r²SCAN predicts that (11$\bar{2}$0) cleavage of silicon dioxide [P3$_1$21, no. 152] (alpha-quartz phase, O termination on both faces, corrugated cut with an interlock depth of 1.05 Å) (remark: not checked against measurements; may depend on the slab's thickness) has an ideal work of separation W$_{sep}$ to create two unrelaxed surfaces of 7.60 J m-2 and an ideal work of separation per severed bond (no relaxation) of 5.46 eV.

r2SCAN+rVV10 on r2SCAN geometries gives (100) cleavage of indium(III) phosphide [F$\bar{4}$3m, no. 216] (fracture surfaces ending in P and In layers respectively, originally 1.48 Å apart) (remark: not checked against measurements; may depend on the slab's thickness) an ideal work of separation W$_{sep}$ to create two unrelaxed surfaces of 3.85 J m-2.